Calculated properties

With DFT-r2SCAN, we obtain for orthorhombic Th₂CeO₆ (space group Immm) (remark: doubtful) a hole conductivity effective mass (directional harmonic mean) of 1.293 m_e.
With DFT-PBEsol, we obtain for Zn2SSe (space group P-4m2) a hole conductivity effective mass (directional harmonic mean) of 0.293 m_e, a VRH shear modulus G of 31.04 GPa, an E_VRH of 81.31 GPa, an elastic stiffness c11 of 120.5 GPa and an elastic stiffness c12 of 33.74 GPa.
With HSE06@PBE, we obtain for In5AlP6 (space group Pm) (-1% biaxial strain in the (001) plane) a calculated smallest valence-to-conduction band gap at the same k-point of 1.490 eV.
Calculations on trigonal Ga₂AlN₃ (space group P3m1) (+6.75% shear, axes [11̄00] and [0001]) with WC yield an electron band mass of 0.18 m_e.
With optB88-vdW, we obtain for Li4AgBr5 (space group I4/mmm) (at 0.5 GPa) a hole conductivity effective mass (directional harmonic mean) of 0.521 m_e.
Calculations on Sc3Y2N5 (space group I4/mmm) with DFT-PBEsol yield a ρ_calc of 5.071 g/cm^3, a mean NN distance of 2.259 Å, a lattice constant a of 3.291 Å, a unit-cell edge length c of 23.14 Å and an average distance from the Y site to its 6 nearest neighbors of 2.338 Å.
With DFT-PBE, we obtain for tetragonal TiNbN₂ (space group P4/mmm) (-0.5% [110] uniaxial strain) an electronic density of states near the Fermi level (within about 0.2 eV) of 0.449 states/eV per atom, a mean Fermi velocity ⟨vF⟩ of 8.105 10⁵ m/s, an energy relative to the unstrained structure of 0.592 meV atom⁻¹ and an applied uniaxial stress (σ > 0 for tension) of -3.167 GPa.
Calculations on NaCl-type holmium monoarsenide with DFT-PBE (remark: without LO-TO splitting) yield a highest optical phonon frequency at Γ of 156 1/cm.